According to HSE, RbOH·H2O (Cmc21) has a calculated minimum direct energy gap of 6.12 eV.
According to HSE, Zn₃SiAs₂Se₂ (No. 115) has a calculated minimum direct energy gap of 1.27 eV, a density of 4.93 g/cm3 and a decomposition energy ΔEd (compound minus competing phases) of 33 meV/atom.
At the HSE level, barium chloride (No. 129) shows a calculated minimum direct energy gap of 5.81 eV.
According to HSE, MnNbO4 (I41md) has a calculated minimum direct energy gap of 2.59 eV.
At the HSE level, CuTeSeCl (No. 14) shows a calculated minimum direct energy gap of 1.90 eV.
According to HSE, LaBiGeO₅ (No. 9) has a calculated minimum direct energy gap of 3.85 eV.
At the r²SCAN level, Mg₂RhH₇ (No. 166) shows a calculated minimum direct energy gap of 3.88 eV.
At the r²SCAN level, ZrB6 (Pm-3m) shows a calculated minimum direct energy gap of 0.49 eV.
At the HSE level, hexagonal barium bromide (No. 189) shows a calculated minimum direct energy gap of 4.93 eV.
According to HSE, Ta₂O₄ICl (No. 38) has a calculated minimum direct energy gap of 1.89 eV.
At the HSE level, Zn(CN)2 (P-43m) shows a calculated minimum direct energy gap of 7.94 eV, a density of 1.87 g/cm3 and a decomposition energy ΔEd (compound minus competing phases) of 266 meV/atom. Experiment gives it a density of 1.852 g/cm³ (C3, cubic).
At the HSE level, K₂AgNbS₄ (No. 70) shows a calculated minimum direct energy gap of 3.06 eV.